Calculated properties

Crystal  System  Method  Remark  Result
amorphous In-Ga-O with In:Ga = 2:1  O atom (bonded to 3 In and 1 Ga at 1.92 to 2.42 Å), pristine structure from quench run 7  r²SCAN with semicore states  such values missed their lab check; a learned potential made the glass; the sign means little, as η is near 1  quadrupole coupling C_Q of ¹⁷O 2.05 MHz
amorphous Ga-Zn oxide (Ga:Zn = 2:1)  O atom (bonded to 2 Ga and 2 Zn at 1.99 to 2.13 Å), defect-free, quenched sample 4  LAK on r²SCAN geometries  such values missed their lab check; a learned potential made the glass  quadrupole coupling C_Q of ¹⁷O 2.14 MHz
amorphous multicomponent oxide with In, Ga and Zn cations in a mole ratio of 1:4:1  O atom (of a hydroxyl; neighbours Ga at 1.87 Å (which has 4 O), In at 2.24 Å (6 O), Zn at 2.49 Å (4 O); H at 0.973 Å; 0.97 Å from the defect) at interstitial H (charge +1; as a hydroxyl; nearest metals Ga at 2.3 Å, Ga at 2.6 Å, In at 2.7 Å, Zn at 3.0 Å and Ga at 3.2 Å)  HSE06 on r²SCAN geometries  such values missed their lab check; a learned potential made the glass; the sign means little, as η is near 1  quadrupole coupling C_Q of ¹⁷O -5.19 MHz; field-gradient asymmetry η 0.95
amorphous In-Ga-Zn oxide (In:Ga:Zn = 2:3:1)  O atom (bonded to 3 Ga; to 3 Ga and 1 Zn without the defect; 2.38 Å from the defect) at an O vacancy holding one H (charge +1; as H on metal; the missing O was bonded to 3 In and 1 Ga; nearest metals In at 2.3 Å, In at 2.4 Å, Ga at 2.4 Å, In at 2.5 Å and Ga at 2.8 Å)  HSE06 on r²SCAN geometries  such values missed their lab check; a learned potential made the glass  quadrupole coupling C_Q of ¹⁷O 5.96 MHz
amorphous In-Ga-O with In:Ga = 1:5  O atom (bonded to 3 Ga; 2.21 Å from the defect) at an O vacancy with two H 3.9 and 4.1 Å away (charge 0; as two H on metals; the missing O was bonded to 3 Ga; the metals nearest to the vacant site are Ga at 2.1 Å, Ga at 2.1 Å, Ga at 2.8 Å, Ga at 2.9 Å and Ga at 2.9 Å)  LAK on r²SCAN geometries  such values missed their lab check; a learned potential made the glass; includes a lasting rearrangement of the glass  quadrupole coupling C_Q of ¹⁷O -3.54 MHz
amorphous Ga-Zn oxide (Ga:Zn = 5:1)  O atom (neighbours Ga at 1.86 Å (which has 3 O), Ga at 1.91 Å (5 O), Ga at 1.96 Å (5 O); 2.92 Å from the defect) at interstitial H (charge -1; as H on metal; nearest metals Ga at 1.5 Å, Ga at 2.5 Å, Ga at 2.8 Å, Ga at 2.9 Å and Ga at 2.9 Å)  DFT-r2SCAN  such values missed their lab check; a learned potential made the glass; usually not the lowest form at this charge; includes a lasting rearrangement of the glass; the sign means little, as η is near 1  quadrupole coupling C_Q of ¹⁷O -4.11 MHz; field-gradient asymmetry η 0.98